{"compound": "NbN", "space_group": "Fm-3m", "system": "under a constant hydrostatic tension of 2 GPa, in tension along [111], other stresses relaxed, stress and strain counted from the hydrostatic state", "method": "DFT (r2SCAN)", "remark": "in r2SCAN the structure is unstable, or nearly so, even before it's strained", "ΔH at tensile strain ε = 1% [meV/atom]": 0.6, "ΔH at tensile strain ε = 2.5% [meV/atom]": 3.8, "ΔH at tensile strain ε = 5% [meV/atom]": 15.8, "ΔH at tensile strain ε = 7.5% [meV/atom]": 35.5, "ΔH at tensile strain ε = 10% [meV/atom]": 61.3, "ΔH at tensile strain ε = 12.5% [meV/atom]": 90.5}
{"compound": "PtAl2", "space_group": "Fm-3m", "system": "fluorite-type structure, under a constant hydrostatic pressure of 8 GPa, in shear on (001) along [110], other stresses relaxed, stress and strain counted from the hydrostatic state", "method": "DFT (r2SCAN)", "strain enthalpy at 1.4% shear strain [meV/atom]": 0.5, "strain enthalpy at 3.5% shear strain [meV/atom]": 3.1, "strain enthalpy at 7% shear strain [meV/atom]": 12.2}
{"compound": "TaAl3", "space_group": "I4/mmm", "system": "D022 structure, under a constant hydrostatic tension of 2 GPa, in tension along [100], other stresses relaxed, stress and strain counted from the hydrostatic state", "method": "DFT (r2SCAN)", "ΔH at tensile strain ε = 1% [meV/atom]": 1.1, "ΔH at tensile strain ε = 2.5% [meV/atom]": 6.7, "ΔH at tensile strain ε = 5% [meV/atom]": 26.0, "ΔH at tensile strain ε = 7.5% [meV/atom]": 56.9, "ΔH at tensile strain ε = 10% [meV/atom]": 97.2, "ΔH at tensile strain ε = 12.5% [meV/atom]": 144.9}